low-cristobalite SiO2(101) (single-silanol coverage: 4.9 nm⁻²), band of the bend of OH bonded to Hf and Si (one mode per cell) at the reacting site after the step O-HfCl3* + H2S → O-HfCl2(SH)* + HCl (earlier: HfCl4 binds at O-H and loses Cl as HCl), lateral cell size 1.6 nm²
functional: r2SCAN+rVV10
remark: not checked against measurements; the product may have lower forms
IR band intensity per simulation cell (electric field along the surface normal): 130 km/mol

Si(100)-(2×1), with one NH2 and one H on each dimer, and every NH2 on the same side of the row, band of the wag of NH2 bonded to Si (mixed with the Si-N stretch of NH2 bonded to Si; 4 modes per cell) at the reacting site before the step N-H* + HfCl4 → N-HfCl3* + HCl, 1.2 nm² cell
functional: DFT-PBEsol
remark: not checked against measurements
IR band intensity per simulation cell (electric field along the surface normal): 210 km/mol

(0001) surface of β-Si3N4 bearing 6.0 NH2 and 6.0 NH per square nanometer, band of the C-H stretch of CH3 bonded to N (the higher in wavenumber of 2 such; 2 modes per cell) at the reacting site after the step N-H* + SiMe2(NMe2)2 → N-SiMe2(NMe2)* + HNMe2, lateral cell size 1.5 nm²
functional: DFT-PBEsol
remark: not checked against measurements; the product may have lower forms
IR band intensity per simulation cell (electric field along the surface normal): 6.1 km/mol

H-passivated Ge(100)-2×1 surface made up of H–Ge–Ge–H dimers, band of the bend of GeH bonded to three Ge (6 modes per cell) at the reacting site before the step Ge-H* + MoO2Cl2 → Ge-MoO2Cl* + HCl, lateral cell size 1.3 nm²
functional: DFT-PBEsol
remark: not checked against measurements; rough, from few k-points
absolute IR intensity A per cell (E ∥ surface, both directions summed): 3300 km/mol